Calculated properties

[CCSD(T)//PBE0-D3(BJ)] gaseous MoCl5, 10 Pa in 100 Pa of N2 (remark: not checked against measurements; a ground state's spin is unsure): log10 of the equilibrium fraction of formula units that are monomers (100 °C) = 0.0, log10 of the equilibrium fraction of formula units that are monomers (200 °C) = 0.0, log10 of the equilibrium fraction of formula units that are monomers (300 °C) = 0.0, log10 of the equilibrium fraction of formula units that are monomers (400 °C) = 0.0
[CCSD(T)//PBE0-D3(BJ)] gaseous ZrF4, 10 Pa in 100 Pa of N2 (remark: not checked against measurements): log10 of the equilibrium fraction of formula units that are monomers (100 °C) = -1.7, log10 of the equilibrium fraction of formula units that are monomers (200 °C) = -0.2, log10 of the equilibrium fraction of formula units that are monomers (300 °C) = 0.0, log10 of the equilibrium fraction of formula units that are monomers (400 °C) = 0.0
[CCSD(T)//PBE0-D3(BJ)] gaseous MoO2Cl2, 10 Pa in 100 Pa of N2 (remark: not checked against measurements): log10 of the equilibrium fraction of formula units that are monomers (100 °C) = 0.0, log10 of the equilibrium fraction of formula units that are monomers (200 °C) = 0.0, log10 of the equilibrium fraction of formula units that are monomers (300 °C) = 0.0, log10 of the equilibrium fraction of formula units that are monomers (400 °C) = 0.0
[ωB97M(2)//PBE0-D3(BJ)] gaseous MoOCl3, 10 Pa in 100 Pa of N2 (remark: not checked against measurements; a ground state's spin is unsure): log10 of the equilibrium fraction of formula units that are monomers (100 °C) = -1.5, log10 of the equilibrium fraction of formula units that are monomers (200 °C) = 0.0, log10 of the equilibrium fraction of formula units that are monomers (300 °C) = 0.0, log10 of the equilibrium fraction of formula units that are monomers (400 °C) = 0.0
[r2SCAN-D4//PBE0-D3(BJ)] gaseous NbBr5, 10 Pa in 100 Pa of N2 (remark: not checked against measurements): log10 of the equilibrium fraction of formula units that are monomers (100 °C) = 0.0, log10 of the equilibrium fraction of formula units that are monomers (200 °C) = 0.0, log10 of the equilibrium fraction of formula units that are monomers (300 °C) = 0.0, log10 of the equilibrium fraction of formula units that are monomers (400 °C) = 0.0
[ωB97M(2)//PBE0-D3(BJ)] gaseous BH3, 10 Pa in 100 Pa of N2 (remark: not checked against measurements): log10 of the equilibrium fraction of formula units that are monomers (100 °C) = -6.2, log10 of the equilibrium fraction of formula units that are monomers (200 °C) = -3.7, log10 of the equilibrium fraction of formula units that are monomers (300 °C) = -2.1, log10 of the equilibrium fraction of formula units that are monomers (400 °C) = -1.0
[PBE0-D3(BJ)] gaseous RuF5, 10 Pa in 100 Pa of N2 (remark: not checked against measurements; a ground state's spin is unsure): log10 of the equilibrium fraction of formula units that are monomers (100 °C) = -4.8, log10 of the equilibrium fraction of formula units that are monomers (200 °C) = -2.1, log10 of the equilibrium fraction of formula units that are monomers (300 °C) = -0.5, log10 of the equilibrium fraction of formula units that are monomers (400 °C) = 0.0
[ωB97M-V//PBE0-D3(BJ)] gaseous Al(CH3)2Cl, 10 Pa in 100 Pa of N2 (remark: not checked against measurements): log10 of the equilibrium fraction of formula units that are monomers (100 °C) = -2.0, log10 of the equilibrium fraction of formula units that are monomers (200 °C) = -0.2, log10 of the equilibrium fraction of formula units that are monomers (300 °C) = 0.0, log10 of the equilibrium fraction of formula units that are monomers (400 °C) = 0.0
[PBE0-D3(BJ)] gaseous Al(CH3CH2CH2CH2)(CH3)2, 10 Pa in 100 Pa of N2 (remark: not checked against measurements): log10 of the equilibrium fraction of formula units that are monomers (100 °C) = 0.0, log10 of the equilibrium fraction of formula units that are monomers (200 °C) = 0.0, log10 of the equilibrium fraction of formula units that are monomers (300 °C) = 0.0, log10 of the equilibrium fraction of formula units that are monomers (400 °C) = 0.0
[CCSD(T)//PBE0-D3(BJ)] gaseous ScBr3, 10 Pa in 100 Pa of N2 (remark: not checked against measurements): log10 of the equilibrium fraction of formula units that are monomers (100 °C) = -8.2, log10 of the equilibrium fraction of formula units that are monomers (200 °C) = -5.0, log10 of the equilibrium fraction of formula units that are monomers (300 °C) = -3.0, log10 of the equilibrium fraction of formula units that are monomers (400 °C) = -1.5
[ωB97M-V//PBE0-D3(BJ)] gaseous RuCl2(CO)3, 10 Pa in 100 Pa of N2 (remark: not checked against measurements): log10 of the equilibrium fraction of formula units that are monomers (100 °C) = -8.3, log10 of the equilibrium fraction of formula units that are monomers (200 °C) = -4.9, log10 of the equilibrium fraction of formula units that are monomers (300 °C) = -2.7, log10 of the equilibrium fraction of formula units that are monomers (400 °C) = -1.2
[r2SCAN-D4//PBE0-D3(BJ)] gaseous ZrBr4, 10 Pa in 100 Pa of N2 (remark: not checked against measurements): log10 of the equilibrium fraction of formula units that are monomers (100 °C) = 0.0, log10 of the equilibrium fraction of formula units that are monomers (200 °C) = 0.0, log10 of the equilibrium fraction of formula units that are monomers (300 °C) = 0.0, log10 of the equilibrium fraction of formula units that are monomers (400 °C) = 0.0